Computed values

Compound, Space group, System, Theory, Work function Φ [eV]
FeCoB, Fmmm, (131) surface, r2SCAN meta-GGA, 4.9
Cu₂HgSe₂S, Cmc2₁, (310)-oriented surface, r2SCAN meta-GGA, 5.7
MnGaGe, P4/nmm, (100)-oriented surface, r2SCAN meta-GGA, 4.2
CuAuSn, I4/mmm, (112)-oriented surface, r2SCAN+rVV10, 4.6
Ti₃MoGa₂, P-3m1, (11-20)-oriented surface, r2SCAN meta-GGA, 4.5
Ti₂CoNi, Fm-3m, (331)-oriented surface, r2SCAN meta-GGA, 3.8
Sc6Ni2Rh, Immm, "(112) surface, no spin", r2SCAN meta-GGA, 3.3
BaPt2As2, I4/mmm, (114) surface, r2SCAN meta-GGA, 3.7
TiIrSi, Pnma, (112)-oriented surface, r2SCAN meta-GGA, 4.6
Zr₂Zn, I4/mmm, (100)-oriented surface, r2SCAN meta-GGA, 3.6
CaPt₄Si₂, P4₂/mnm, (211)-oriented surface, r2SCAN meta-GGA, 4.4
AuGa, Pnma, (110)-oriented surface, DFT (PBEsol), 4.5
LaPd₂Sb₂, P4/nmm, (100)-oriented surface, r2SCAN meta-GGA, 4.2
V₄GaC₃, P6₃/mmc, (10-12)-oriented surface, r2SCAN meta-GGA, 3.8
Li₂Nd₃In₄, C2/m, (20-1)-oriented surface, r2SCAN meta-GGA, 2.5
Sr₂NbO₄, I4/mmm, (001)-oriented surface, r2SCAN meta-GGA, 2.1